First-principles data

| formula | symmetry | case | functional | remark | isotropic ⁷⁵As hyperfine coupling a [MHz] | axial ⁷⁵As hyperfine coupling b (A∥ = a + 2b) [MHz] |
|---|---|---|---|---|---|---|
| zinc-blende GaAs | F-43m | N on As's site next to interstitial H, charge 0, spin 1/2, about C3v symmetry, nucleus: As with 4 Ga at 2.45 Å, 6.08 Å from the atom with the most spin, mean of 3 alike | r2SCAN on HSE06 geometries | the isotropic part lacks core polarization; in a test radical the isotropic part was over 25% off the all-electron value | 58.2 | 6.54 |